First-principles data

crystal; case; method; remark; result
clean Si(001)-2x1, one Ge in the nearest non-bonded like site of the top layer; reaction AsH3(g) → AsH2* + H* (dissociative adsorption) at the two atoms of one dimer (bare Si and bare Si), A = 2.36 nm² per surface cell; rev-vdW-DF2//r2SCAN+rVV10; r2SCAN+rVV10 missed its lab check on barriers; "activation barrier (from the adsorbed state) 0.55 eV; transition-state energy (relative to the separated reactants) -0.27 eV; reverse barrier 1.99 eV"
Cl-covered Ge(001)-2×1; reaction H(g) + Cl* → HCl(g) (abstraction by a radical) at a surface Ge atom, 2.56 nm² cell; HSE06-D3(BJ)//r2SCAN+rVV10 with a ωB97M-V cluster correction; r2SCAN+rVV10 missed its lab check on barriers; "activation barrier (from the adsorbed state) 0.24 eV; transition-state energy (relative to the separated reactants) 0.25 eV; reverse barrier (from the adsorbed products) 1.44 eV; overall barrier (largest rise from any state to a later one, desorption included) 0.26 eV"
Si(100)-(2×1):F with one F on each dimer atom; "etch step (*Si)SiF3 + *Ge-F → *Si + *Ge + SiF4(g) (SiF4 leaving, with a neighbour's F; once the site has reacted with 2 F2; Ge in place of one of the site's Si neighbours), surface area of 1.18 nm² per cell"; HSE06-D3(BJ)//r2SCAN+rVV10 with a ωB97M-V cluster correction; r2SCAN+rVV10 missed its lab check on barriers; "activation barrier 0.82 eV; reverse barrier (from the adsorbed products) 0.96 eV"
amorphous InGaZnO4 with 6.9 OH groups per square nanometer; "reaction O-W(NtBu)2(NMe2)* + H2O → O-W(NtBu)2(OH)* + HNMe2 (co-reactant's ligand exchange; following O-H* + W(NtBu)2(NMe2)2 → O-W(NtBu)2(NMe2)* + HNMe2; the grafted W is bonded to one O and one OH of the surface), A = 1.16 nm² per surface cell"; rev-vdW-DF2//r2SCAN+rVV10; "r2SCAN+rVV10 missed its lab check on barriers; a higher saddle may lie on the way; one patch of a glass that a learned potential made"; "activation barrier (from the adsorbed state) 1.18 eV; transition-state energy (relative to the separated reactants) 0.26 eV; reverse barrier (from the adsorbed products) 0.67 eV"
clean tungsten (110) surface; "reaction C3H7Si* → C3H7* + Si* at a full inhibitor layer of trichloro(propyl)silane (bound by Si(nPr)Cl3 → SiC3H7* + 3 Cl*; 1.3 per nm²), A = 1.48 nm² per cell"; optB88-vdW//r2SCAN+rVV10; r2SCAN+rVV10 missed its lab check on layers' densities and losses; activation barrier 1.57 eV
clean copper (110) surface; reaction SiMe3(NMe2) → SiMe3* + NMe2* (SiMe3(NMe2) = (dimethylamino)trimethylsilane), A = 1.08 nm² per cell; optB88-vdW//r2SCAN+rVV10; "r2SCAN+rVV10 missed its lab check on barriers; a lower path may exist"; "activation barrier (from the adsorbed state) 1.59 eV; transition-state energy (relative to the separated reactants) 0.55 eV"
clean (110) surface of GaAs; "etch step (*AsF)(*F)GaF2 → the surface without it + GaF3(g) (GaF3 leaving; once the site has reacted with 3 F2), surface area of 1.35 nm² per cell"; rev-vdW-DF2//r2SCAN+rVV10; "not checked against measurements; the products lie above the transition state; the saddle covers only part of the step"; "activation barrier 0.23 eV; overall barrier (largest rise from any state to a later one, desorption included) 1.22 eV"
hydroxylated β-Ga2O3(010), with 5.8 terminal OH and 5.8 bridging OH per nm²; "reaction O-H* + (O)2GaMe* → (O)3Ga* + CH4 (later ligand exchange; following O-H* + GaMe3 → O-GaMe2* + CH4 and then O-H* + O-GaMe2* → (O)2GaMe* + CH4; the grafted Ga is bonded to two O and two OH of the surface), 1.37 nm² cell"; rev-vdW-DF2//r2SCAN+rVV10; r2SCAN+rVV10 missed its lab check on barriers; "activation barrier 1.56 eV; reverse barrier (from the adsorbed products) 1.23 eV"